DFT results

Within PBEsol, Mn-site Pt (PtMn) in orthorhombic MnAl6 (1/6 substitution) is found to have a density of states within about 0.4 eV of the Fermi level of 0.316 states/eV per atom.
Within r²SCAN+rVV10, Cr2GaC MAX phase [P63/mmc] is found to have a density of states within about 0.4 eV of the Fermi level of 0.802 states/eV per atom.
Within PBEsol, a neutral Cr-on-Ti antisite in TiV2Cr [P4/mmm] (32-atom cell) is found to have a density of states within about 0.4 eV of the Fermi level of 1.395 states/eV per atom.
A neutral Au vacancy (VAu) in hexagonal barium silver gold antimonide (Ba2AgAuSb2) [P-6m2] (calculated in a cell of 24 atoms) was studied in OFR2, where its density of states within about 0.4 eV of the Fermi level equals 0.204 states/eV per atom.
Te-site I (ITe) (site 1 of 2) in trigonal ordered PtS0.25Se1.25Te0.5 [P3m1] (1/6 substitution) was studied in MS1, where its density of states within about 0.4 eV of the Fermi level equals 0.304 states/eV per atom.
Within optB86b-vdW, Al-site Hg (HgAl) (site 1 of 5) in tetragonal TiAl3 intermetallic [I4/mmm] (doped with 4.17% mercury) is found to have a density of states within about 0.4 eV of the Fermi level of 0.429 states/eV per atom.
Within LDA, a neutral Sn vacancy (VSn) (site 1 of 2) in triclinic lead tin mercury telluride (Pb2Sn3HgTe6) [P-1] (calculated in a cell of 36 atoms) is found to have a density of states within about 0.4 eV of the Fermi level of 0.340 states/eV per atom.
Within TM, hexagonal molybdenum nitride (MoN) [P6_3/mmc] is found to have a density of states within about 0.4 eV of the Fermi level of 0.416 states/eV per atom.
rhombohedral ordered SnSi2.5Ge0.5C3 [R3m] was studied in vdW-DF-cx, where its density of states within about 0.4 eV of the Fermi level equals 0.097 states/eV per atom.
A neutral Ge-on-Pd antisite in Sr2Pd3Ge [R-3m] (24-atom cell) was studied in optB88-vdW, where its density of states within about 0.4 eV of the Fermi level equals 0.447 states/eV per atom.
Ir-site Pt (PtIr) in orthorhombic IrNiCu2Al4 intermetallic [Cmm2] (1/4 substitution) was studied in PBEsol, where its density of states within about 0.4 eV of the Fermi level equals 0.277 states/eV per atom.
Within r2SCAN, Mg5LaY2 [I4/mmm] is found to have a density of states within about 0.4 eV of the Fermi level of 0.715 states/eV per atom.